compound, symmetry, theory, arithmetic mean of the Voigt and Reuss shear moduli [GPa], E_Hill [GPa], Poisson's ratio νH in the Hill approximation, HV (empirical estimate) [GPa], longitudinal sound speed in the polycrystalline material [km/s], S-wave velocity of the polycrystalline material [km/s]
Al2GaAsSb2, "Imm2, #44", MACE-MPA-0 (machine-learned potential), 26.96, 69.36, 0.286, 4.071, 4.511, 2.469